Task: estimate the PBEsol+DMFT result for hexagonal Mn3Ge (P6_3/mmc) (+0.8% axial strain in the [1-100] direction).
Answer: largest persistent d-electron local moment in the paramagnet 1.598 μ_B, largest instantaneous d-shell moment m_inst 2.454 μ_B and mass enhancement m*/m 3.704

Task: estimate the r²SCAN result for marcasite-type NiAs2 ((001)-plane biaxial strain: +0.75%).
Answer: near-Fermi-level density of states (DOS, window half-width ≈ 0.2 eV) 0.381 states/eV per atom, E(ε) − E(0) 1.017 meV atom⁻¹ and average of the two in-plane principal stresses (tension taken as positive) 1.400 GPa

Task: estimate the PET-OMat-S (machine-learned potential) result for rhombohedral ordered Mg0.25Cd0.75Te (R3m).
Answer: average volume per atom 35.9 Å3/atom

Q: What does HSE give for orthorhombic Cs2NiBi2 (Cmcm)?
A: The calculated direct band gap is 1.302 eV.

Q: What does rMS-RPBEl give for tetragonal HfTiGe (P4/nmm) ((110)-plane biaxial strain: +3%)?
A: The near-Fermi-level density of states (DOS, window half-width ≈ 0.2 eV) is 0.781 states/eV per atom.

Q: What does GGA-PBEsol give for NiTe2 (Pa-3)?
A: The polycrystalline longitudinal elastic wave velocity vl is 4.226 km/s, the vt (polycrystal) is 2.219 km/s and the Debye temperature from elastic constants is 268.0 K.

Q: What does Stillinger-Weber (force field) give for rhombohedral HgZnSSe (R3m) (remark: without LO-TO splitting)?
A: The highest optical phonon frequency at Γ is 425 cm-1.

Q: What does MACE-MPA-0 (machine-learned potential) give for orthorhombic Sc3HfCo4 (Pmmm) ((001)-plane biaxial strain: +0.75%)?
A: The E(ε) − E(0) is 1.155 meV atom⁻¹ and the average of the two in-plane principal stresses (tension taken as positive) is 1.590 GPa.

Task: estimate the r2SCAN+D4 result for 1T-SiTe2 (P-3m1) (-1.2% axial strain in the [1-100] direction).
Answer: average volume per atom 28.0 Å3/atom

Q: What does GGA-PBEsol give for monoclinic Ca2Sc3Se6 (C2/m)?
A: The near-Fermi-level density of states (DOS, window half-width ≈ 0.4 eV) is 0.324 states/eV per atom, the Hill shear modulus is 36.85 GPa, the VRH-averaged elastic modulus E is 90.55 GPa, the VRH Poisson's ratio is 0.229, the polycrystalline longitudinal elastic wave velocity vl is 4.864 km/s and the vt (polycrystal) is 2.884 km/s.

Task: estimate the GGA-PBEsol result for AgCu2AsSe4 (I-42m) (on the lattice of AgCu2SbSe4).
Answer: near-Fermi-level density of states (DOS, window half-width ≈ 0.2 eV) 0.301 states/eV per atom, Hill shear modulus 20.63 GPa, VRH-averaged elastic modulus E 54.55 GPa, C11 69.51 GPa, C12 44.54 GPa and C13 41.58 GPa

Task: estimate the r²SCAN result for tetragonal Pd7PbP2 (I4/mmm).
Answer: calculated VBM–CBM gap 0.00 eV

Q: What does r²SCAN give for CoAl6Ge2 (P-6)?
A: The formation enthalpy is -0.03 eV atom⁻¹.

Q: What does rev-vdW-DF2 give for orthorhombic LaSeCl (Pmmn) (at the lattice parameters of YSeCl) (remark: doubtful)?
A: The me* is 0.97 m0.

Q: What does r2SCAN+rVV10 give for GeBi2Te4 (R-3m) (-3.6% uniaxial strain along [11-20])?
A: The me* is 0.12 m0.

Q: What does HSE give for cubic Y3Tl (Pm-3m) ((111)-plane biaxial strain: -0.75%)?
A: The near-Fermi-level density of states (DOS, window half-width ≈ 0.2 eV) is 1.315 states/eV per atom, the ⟨vF⟩ is 2.613 10⁵ m/s, the E(ε) − E(0) is 1.038 meV atom⁻¹ and the average of the two in-plane principal stresses (tension taken as positive) is -0.669 GPa.

Q: What does SevenNet-0 (machine-learned potential) give for tetragonal YCu2O4 (I4_1/a) (+3% equibiaxial strain in (001), other strain components zero)?
A: The E(ε) − E(0) is 18.51 meV atom⁻¹ and the average of the two in-plane principal stresses (tension taken as positive) is 8.335 GPa.

Q: What does rev-vdW-DF2 give for Ga2SeS (R3m) (R3m order with 33% unlike pairs)?
A: The configurational energy (P2/m ordering taken as zero) is 5.892 meV atom⁻¹.

Task: estimate the HSE result for monoclinic Pb2MgZn3S6 (Pm) (at the lattice parameters of Cd2MgZn3S6).
Answer: calculated direct band gap 2.131 eV

Q: What does HSE give for ilmenite CdSnO3 (-2% axial strain in the [11-20] direction)?
A: The average volume per atom is 12.9 Å3/atom.

Q: What does r²SCAN give for trigonal TiMoTaO6 (P-31c)?
A: The net magnetic moment μ is 0.33 μ_B/atom.

Q: What does PET-OMAD-S (machine-learned potential) give for rhombohedral MgCd6S7 (R3m)?
A: The lowest Γ-point phonon frequency excluding acoustic modes (imaginary reported as negative) is 22.49 cm-1.

Q: What does SevenNet-l3i5 (machine-learned potential) give for tetragonal Ti5RuFe4 (P4/mmm)?
A: The formation enthalpy is -0.53 eV atom⁻¹.

Task: estimate the PET-OMAD-S (machine-learned potential) result for hexagonal SrP (P6_3/mmc) (initially NiAs-type).
Answer: energy difference ΔE with respect to the C2/m phase 284.1 meV atom⁻¹